Calculated properties

Q: What does GLLB-SC give for a sheet of 3R-WS2 (R3m) (2 layers)?
A: The direction-averaged hole mass m_h (harmonic mean) is 1.005 m_e.

Task: estimate the optB86b-vdW result for brucite MgH2O2.
Answer: direction-averaged hole mass m_h (harmonic mean) 1.299 m_e

Task: estimate the DFT-r2SCAN result for MgZnSiGeO6 (R3) (remark: doubtful).
Answer: direction-averaged hole mass m_h (harmonic mean) 2.785 m_e

Q: What does DFT-PBE give for orthorhombic MgZnCd2F8 (Immm) (remark: doubtful)?
A: The direction-averaged hole mass m_h (harmonic mean) is 2.323 m_e.

Task: estimate the optB88-vdW result for trigonal ZrAsBr (P3m1) (remark: doubtful).
Answer: direction-averaged hole mass m_h (harmonic mean) 1.278 m_e

Q: What does r2SCAN+D3(BJ) give for monoclinic ordered Hf0.8Zr0.2Se2 (C2/m)?
A: The direction-averaged hole mass m_h (harmonic mean) is 0.541 m_e.

Q: What does DFT-r2SCAN give for monoclinic KRb5F6 (C2/m) (remark: doubtful)?
A: The direction-averaged hole mass m_h (harmonic mean) is 3.003 m_e.

Task: estimate the DFT-PBE result for trigonal MgCd3Zn4Se8 (P3m1).
Answer: direction-averaged hole mass m_h (harmonic mean) 0.255 m_e and CdZnSe2–MgZnSe2 mixing energy (P3m1 endmembers as reference) 0.132 meV atom⁻¹

Task: estimate the vdW-DF-cx result for orthorhombic ordered GeTe0.5Se0.5 (Pmc2_1).
Answer: direction-averaged hole mass m_h (harmonic mean) 0.274 m_e

Task: estimate the DFT-PBE result for monoclinic ordered Ge0.5Si0.5O2 (C2) (remark: doubtful).
Answer: direction-averaged hole mass m_h (harmonic mean) 4.814 m_e

Q: What does DFT-PBEsol give for ZnCdGa4O8 (F-43m) (remark: doubtful)?
A: The direction-averaged hole mass m_h (harmonic mean) is 2.071 m_e.

Q: What does DFT (LDA) give for GaBAs2 (P-4m2) (remark: doubtful: the gap is so narrow that the bands may be inverted)?
A: The direction-averaged hole mass m_h (harmonic mean) is 0.163 m_e.

Task: estimate the DFT-PBEsol result for cubic Na6AgAuO2 (Fm-3m).
Answer: direction-averaged hole mass m_h (harmonic mean) 0.415 m_e, shear modulus (VRH average) 20.43 GPa, Young's modulus (Voigt–Reuss–Hill average) 50.71 GPa, maximum zone-centre vibrational frequency of the computational cell 355.6 cm-1 and Na3AuO–Na3AgO mixing energy (Pm-3m endmembers as reference) -0.017 meV atom⁻¹

Task: estimate the rSCAN result for trigonal BiBr3 (bismuth(III) bromide) (P-31m).
Answer: direction-averaged hole mass m_h (harmonic mean) 1.205 m_e

Task: estimate the DFT-r2SCAN result for a free-standing 2D crystal of rhombohedral Sb2Te3 (antimony tritelluride) (R-3m) (1 layer).
Answer: direction-averaged hole mass m_h (harmonic mean) 0.209 m_e

Q: What does DFT-PBEsol give for HfSiO4 (Fmmm) (remark: doubtful)?
A: The direction-averaged hole mass m_h (harmonic mean) is 1.773 m_e.

Q: What does optB86b-vdW give for monoclinic HfGeSi4N8 (Pm) (remark: doubtful)?
A: The direction-averaged hole mass m_h (harmonic mean) is 3.027 m_e.

Q: What does DFT (LDA) give for a free-standing 2D crystal of trigonal ScGe2SbSe5 (P3m1) (1 layer)?
A: The direction-averaged hole mass m_h (harmonic mean) is 0.261 m_e.

Task: estimate the DFT-PBE result for rhombohedral In4AlGa3O12 (R3) (remark: doubtful).
Answer: direction-averaged hole mass m_h (harmonic mean) 2.474 m_e

Q: What does DFT-PBE give for monoclinic NaLi2Bi3S6 (C2/m) (remark: doubtful)?
A: The direction-averaged hole mass m_h (harmonic mean) is 1.397 m_e.

Task: estimate the RPBE result for ilmenite potassium metaantimonate (remark: doubtful).
Answer: direction-averaged hole mass m_h (harmonic mean) 4.687 m_e

Q: What does DFT-PBE give for cubic CsRbPtI6 (F-43m) (remark: doubtful)?
A: The direction-averaged hole mass m_h (harmonic mean) is 0.965 m_e.

Q: What does DFT-PBEsol give for rhombohedral ordered Hf2.5Zr0.5N4 (R-3m)?
A: The direction-averaged hole mass m_h (harmonic mean) is 0.626 m_e and the Hf3N4–Zr3N4 mixing energy (Fd-3m endmembers as reference) is 5.177 meV atom⁻¹.

Q: What does r2SCAN+D3(BJ) give for a free-standing 2D crystal of δ-gallium monoselenide (3 layers)?
A: The direction-averaged hole mass m_h (harmonic mean) is 4.360 m_e.